Simulation summary

crystal, case, method, remark, excess stress per face along the cell's 5.01 Å edge (positive if tensile) [N/m], excess stress per face perpendicular to the cell's 5.01 Å edge (positive if tensile) [N/m], magnitude of the shear excess stress per face along the cell's 5.01 Å edge [N/m]
"freestanding HfO₂ membrane with (101) faces and 5 cation layers, derived from the polar oIII polymorph (Pca2_1)", "polar axis: c, adsorbates: none", r²SCAN+rVV10, not checked against measurements; includes the effect of the field from its faces' net charge; it may have no barrier to the lower form; only metastable, -2.69, 2.19, 0.46